DFT results

Task: estimate the DFT-PBEsol result for GaAsSSe3 (space group No. 1) (with the lattice vectors of GaPSSe3) (remark: doubtful).
Answer: ⟨ε_∞⟩ 9.433 and n_∞ (orientational average) 3.071

Q: What does HLE16 give for BaTaNO2 (space group No. 99)?
A: The ⟨ε_∞⟩ is 5.382 and the n_∞ (orientational average) is 2.320.

Task: estimate the DFT-PBEsol result for In3AlP3As (space group Amm2) (remark: doubtful).
Answer: ⟨ε_∞⟩ 10.93 and n_∞ (orientational average) 3.306

Q: What does DFT-PBEsol give for CdZn2Te3 (space group No. 20) (remark: doubtful)?
A: The ⟨ε_∞⟩ is 9.100, the average κ_L at 300 K is 6.374 W m⁻¹ K⁻¹, the mean κ_lat of the monoisotopic crystal at T = 300 K is 6.497 W m⁻¹ K⁻¹ and the n_∞ (orientational average) is 3.017.